Calculated properties

r²SCAN gives the (10-11) hexagonal CaLa5In3 surface in P-62m (terminated by a half layer of LaIn, with La and La beneath) a moment within spheres of topmost atoms (La) of 0.10 μB.

r²SCAN predicts that the (10-14) NASICON-type SrMo2(PO4)3 surface (O-terminated, with O and Mo beneath) has a moment within spheres of topmost atoms (Mo) of 1.21 μB.